GaCl3 on an unpassivated Si(100) wafer surface, p(2×2) with buckled dimers, molecularly adsorbed at 0.85 per nm²
functional: rev-vdW-DF2//r2SCAN+rVV10
remark: the same calculation in r2SCAN+rVV10 missed its lab check; partly dissociated, with a bond stretched by over 18%; counts from the monomer, though the vapour can be largely dimers; at best metastable, as a reacted form is lower in r2SCAN+rVV10
adsorption energy E_ads (negative = exothermic): -2.52 eV

EtI adsorbed on amorphous Al2O3 with 7.2 OH per nm², molecularly adsorbed at 0.90 per nm²
functional: ωB97M-V//r2SCAN+rVV10
remark: not checked against measurements; one small patch, and a learned potential made the glass; the surface is metastable, as it has a lower form
adsorption energy E_ads (negative = exothermic): -0.70 eV

acetic acid adsorbed on Si0.5Ge0.5(100)-(2×1), with one H on each dimer atom, molecularly adsorbed at 0.82 per nm²
functional: r2SCAN+rVV10 in VASP
remark: not checked against measurements; one random arrangement of the alloy; at best metastable, as a reacted form is lower in r2SCAN+rVV10
adsorption energy E_ads (negative = exothermic): -0.38 eV

TiI4 adsorbed on the fluorinated m-HfO2(-111) surface with a surface F density of 18.3 nm⁻², molecularly adsorbed at 0.76 per nm²
functional: RPBE-D3//r2SCAN+rVV10
remark: not checked against measurements; the surface is metastable, as it has a lower form; a bond of the surface opens
adsorption energy E_ads (negative = exothermic): -0.50 eV

TiBr4 on amorphous SiO2 with 4.1 OH/nm², molecularly adsorbed at 0.69 per nm²
functional: RPBE-D3//r2SCAN+rVV10
remark: the same calculation in r2SCAN+rVV10 missed its lab check; one small patch, and a learned potential made the glass; the surface is metastable, as it has a lower form
adsorption energy E_ads (negative = exothermic): -0.72 eV

tricarbonyl(1,3-cyclohexadiene)ruthenium adsorbed on bare Mo(110), molecularly adsorbed at 0.89 per nm²
functional: rev-vdW-DF2
remark: the same calculation in r2SCAN+rVV10 missed its lab check
adsorption energy E_ads (negative = exothermic): -5.11 eV

ZnEt2 adsorbed on Ru(0001), with a full layer of H in fcc hollows, molecularly adsorbed at 0.63 per nm²
functional: rev-vdW-DF2
remark: not checked against measurements
adsorption energy E_ads (negative = exothermic): -0.51 eV